Calculated properties

clean Si(111)-2×2 with adatoms, band of the Si-Si stretch of SiH2 bonded to two Si (mixed with the Si-Si stretch of SiH3 bonded to Si; motion of the slab's own bonds; one mode per cell) at the reacting site after the step Si2H6(g) → Si2H5* + H* (at an adatom and the nearest rest atom (bare Si and bare Si)), 1.5 nm² cell by DFT (PBEsol) (remark: not checked against measurements; the product may have lower forms; rough, from few k-points) -> integrated IR absorption intensity per cell, summed over both in-plane polarisations 10 km/mol
α-cristobalite SiO2(101) with 4.9 single silanols per nm², band of the O-H stretch of hydrogen-bonded OH bonded to Si (one mode per cell) at the reacting site after the step O-H* + Ru(EtCp)(dmpd) → O-Ru(EtCp)* + Hdmpd (dmpd = 2,4-dimethylpentadienyl), 1.6 nm² cell by r²SCAN+rVV10 (remark: not checked against measurements; the product may have lower forms) -> out-of-plane IR intensity per cell 20 km/mol